When Ti3CdB4 in P-6m2 is calculated with r²SCAN, the ρ is 5.54 g/cc, the energy relative to competing phases is 32 meV per atom, the E_coh per atom is 5.82 eV/atom and the D(EF) is 0.26 per eV per atom. We ran r²SCAN+U on KCo4(PO4)3 in Pnnm, #58 and found that its ρ is 3.78 g/cc and its energy relative to competing phases is 2 meV per atom. We ran r²SCAN on Na3AgO in Pm-3m, #221 and found that its ρ is 3.30 g/cc and its E_coh per atom is 2.51 eV/atom. When TiCrRu2As2 in R3m is calculated with r²SCAN, the ρ is 7.80 g/cc and the E_coh per atom is 4.79 eV/atom. When NaLuF4 in P21/c, #14 is calculated with r²SCAN, the ρ is 5.03 g/cc, the energy relative to competing phases is 94 meV per atom and the E_coh per atom is 5.35 eV/atom. We ran r²SCAN+rVV10 on alpha-PdCl2 in Pnnm and found that its ρ is 4.11 g/cc, its energy relative to competing phases is 54 meV per atom and its E_coh per atom is 3.01 eV/atom. Experiment gives it a density of 4 g/cm³ (orthorhombic, 291 K). Experiment gives PdCl2 (phase not stated) a cohesive energy of 2.83 eV per atom (heats of formation). When Li2CaSiO4 in I-42m, #121 is calculated with r²SCAN+rVV10, the ρ is 3.00 g/cc, the energy relative to competing phases is -27 meV per atom and the E_coh per atom is 5.66 eV/atom. When Li2MgSnTe4 in Pmn21 is calculated with r²SCAN+rVV10, the ρ is 4.25 g/cc and the E_coh per atom is 3.06 eV/atom. We ran GGA-PBEsol on Y2SbTe5 in Amm2, #38 and found that its ρ is 6.73 g/cc and its D(EF) is 0.39 per eV per atom. We ran r²SCAN+rVV10 on ZnP2S3 in P3 and found that its ρ is 2.70 g/cc, its energy relative to competing phases is 49 meV per atom and its E_coh per atom is 3.40 eV/atom. When Zr2RhCu in Fm-3m, #225 is calculated with r²SCAN, the ρ is 8.26 g/cc, the E_coh per atom is 5.63 eV/atom and the D(EF) is 0.866 per eV per atom. We ran r²SCAN+rVV10 on RuO4 in R3c and found that its ρ is 3.67 g/cc, its energy relative to competing phases is 101 meV per atom and its E_coh per atom is 4.29 eV/atom. Measurements on RuO4 (brown) find a density of 3.29 g/cm³. We ran r²SCAN on YTh7C in R3m, #160 and found that its ρ is 10.68 g/cc and its E_coh per atom is 6.00 eV/atom. We ran r²SCAN+rVV10 on HfTaTe6 in Pm and found that its ρ is 8.31 g/cc, its energy relative to competing phases is 41 meV per atom, its E_coh per atom is 4.27 eV/atom and its D(EF) is 0.24 per eV per atom. We ran r²SCAN on CaPaP2 in I41/amd and found that its ρ is 5.91 g/cc, its E_coh per atom is 5.24 eV/atom and its D(EF) is 0.587 per eV per atom. When CsLiMoO4 in I-4, #82 is calculated with r²SCAN+rVV10, the ρ is 3.58 g/cc, the energy relative to competing phases is -8 meV per atom and the E_coh per atom is 5.16 eV/atom.